DFT results

Within DFT (HSE06), Li3As4O12 (C2/m, #12) (start: HSE06) is found to have an energy gap Eg of the HSE06 starting point for one-shot GW of 1.44 eV.
TcB6O12 (P-1) (start: HSE06) was studied in DFT (HSE06), where its energy gap Eg of the HSE06 starting point for one-shot GW equals 1.55 eV.
strontium ferrate(IV) (Pm-3m, #221) (start: HSE06) was studied in DFT (HSE06), where its energy gap Eg of the HSE06 starting point for one-shot GW equals 0.26 eV.